Q: What does RPBE ΔSCF on r2SCAN+rVV10 geometries give for a surface Si atom (bonded to 3 Co and 3 Si, and to Ti of the adsorbate; level with the adsorbate-free surface's top heavy atom) beside intact adsorbed TiBr4 on bare CoSi2(111), ending in a Si-Co-Si trilayer (coverage 0.91 per nm²) (remark: its lab check passed, but had no case like this; partly dissociated, with a bond stretched by over 18%; at best metastable, as a reacted form is lower)?
A: The Si 2p3/2 core-level binding energy relative to E<sub>F</sub> (calibrated against one experimental peak) is 98.98 eV and the binding energy offset of the silicon 2p3/2 photoemission peak from the substrate's own peak is -0.52 eV.

Q: What does HISS give for a Zr<sub>Si</sub>-As<sub>Si</sub> pair in α-quartz silica (space group P3<sub>2</sub>21, No. 154) (net spin 1 μB at charge 0 and 0 μB at charge -1) (remark: one charge is never the lowest (negative U); from an extrapolated curve; such barriers missed their lab check, and real ones can be far lower)?
A: The classical hole-capture energy barrier from the crossing of the configuration-coordinate curves, initial charge -1 is 1.54 eV.

Task: estimate the r2SCAN ΔSCF on r2SCAN+rVV10 geometries result for a Zr atom (in Cl3Zr; bonded to 3 Cl, and to 2 F of the surface) of reacted ZrCl4 (split into Cl3FZr (with F from the slab, on F) and Cl (on Si)) on fluorine-passivated Si(111) surface with one F per outermost Si atom (coverage 0.87 per nm²) (remark: its lab check passed, but had no case like this; an idealized termination; its calibration, in a metal, may not carry over; other products may be lower; less sure, as electrons probably drifted into a level that the hole pulls down; less sure for a transition metal in a compound).
Answer: E<sub>B</sub>(Zr 3d5/2) (adsorbate-free surface E<sub>vac</sub> = 0, calibrated to one experimental line) 188.77 eV

Q: What does DFT (r2SCAN) give for an O atom (bonded to 2 In and 2 Zn; 3.37 Å from the defect) at an O vacancy holding two H (charge +2; as one H on metal and a hydroxyl; the missing O was bonded to 1 In and 2 Zn; nearest metals Zn at 1.7 Å, In at 2.1 Å, Zn at 2.5 Å, In at 3.4 Å and In at 3.5 Å) in amorphous In-Zn oxide (In:Zn = 2:1) (remark: not checked against measurements; a learned potential made the glass; without the cell's charged background, about 0.2 eV higher per unit of positive charge; with the core hole its sign may differ)?
A: The initial-state contribution to the O 1s binding energy shift from the average over O atoms in the defect-free film is 0.53 eV and the O 1s binding energy shift in the initial-state approximation, relative to the same atom without the defect is 0.30 eV.

Q: What does DFT (r2SCAN) give for nickel at the symmetric [-111] tilt boundary Σ7 (321) of fcc rhodium (substituting for Rh, 1.23 solute atoms per nm²) (remark: the functionals differ on the solute's moment)?
A: The Ni solute magnetic moment is 0.62 Bohr magnetons.

Task: estimate the DFT (r2SCAN) result for an O atom (bonded to 1 In and 2 Ga at 1.88 to 2.08 Å) in a-InGaZnO (In:Ga:Zn = 1:4:1) (defect-free, quenched sample 7) (remark: such values missed their lab check; a learned potential made the glass).
Answer: NQCC C_Q for ¹⁷O 4.62 MHz and electric-field-gradient (EFG) asymmetry η 0.42

Task: estimate the r2SCAN+rVV10//rev-vdW-DF2 result for the elementary step Ti(CH<sub>3</sub>)Cl<sub>2</sub>* → Ti(CH<sub>3</sub>)Cl* + Cl* over the silicon-terminated (021) facet of C49-phase TiSi<sub>2</sub> (axis convention a < c < b) (remark: this method puts whole depositions too far uphill; the surface itself rearranges).
Answer: reaction energy at infinite separation of the adsorbed species -0.33 eV

Q: What does HSE06 ΔSCF on r2SCAN+rVV10 geometries give for an Al atom (bonded to 3 Cl, and to Ge of the surface) of intact adsorbed AlCl3 on adsorbate-free (100) surface of Si<sub>0.5</sub>Ge<sub>0.5</sub> with p(2×2)-ordered tilted dimers (coverage 0.82 per nm²) (remark: not checked against measurements; one random arrangement of the alloy)?
A: The Al 2p3/2 binding energy shift relative to Al bonded to 3 Cl in gas-phase AlCl<sub>3</sub> is -3.28 eV.